{"compound": "NpB12", "space_group": "Fm-3m", "system": "(001) surface, 11.1 Å film", "method": "r2SCAN", "calculated band gap [eV]": 0.00}
{"compound": "La2Au6Al", "space_group": "P-3m1", "system": "(11-20)-oriented surface, film 12.5 angstroms in thickness", "method": "HSE12", "calculated band gap [eV]": 0.00}
{"compound": "Hf2Sb", "space_group": "I4/mmm", "method": "HSE06", "calculated band gap [eV]": 0.00}
{"compound": "Ag2SnTiS4", "space_group": "Pmn21", "method": "LDA", "calculated band gap [eV]": 1.08}
{"compound": "WMoSSe3", "space_group": "Pmc21", "system": "2D sheet, 3L", "method": "HSE06+D3", "calculated band gap [eV]": 1.53}
{"compound": "Mo3Ga4", "space_group": "Immm", "method": "HSE12s", "calculated band gap [eV]": 0.00}
{"compound": "Mg2Ag3In", "space_group": "Cmmm", "system": "(010) surface, 13.9 Å film", "method": "HSE06", "calculated band gap [eV]": 0.00}
{"compound": "Pd2NiSb6", "space_group": "P-31m", "system": "(10-10)-oriented surface, film 5.7 angstroms in thickness", "method": "PBEsol+DMFT", "calculated band gap [eV]": 0.00}